{"compound": "Pt-Co compound PtCo2", "space_group": "#227", "system": "parallel spins", "method": "DFT (PBEsol)", "mean atomic volume [Å³ per atom]": 12.0}
{"compound": "barium antimonide (BaSb)", "space_group": "#12", "method": "r2SCAN meta-GGA", "mean atomic volume [Å³ per atom]": 40.3}